LaPdZn in P6<sub>3</sub>/mmc, No. 194 was studied in r2SCAN, where its elastic tensor component C<sub>11</sub> equals 110 GPa, its elastic tensor component C<sub>12</sub> equals 101 GPa, its elastic tensor component C<sub>13</sub> equals 54.0 GPa, its elastic tensor component C<sub>33</sub> equals 80.5 GPa and its elastic tensor component C<sub>44</sub> equals 18.8 GPa.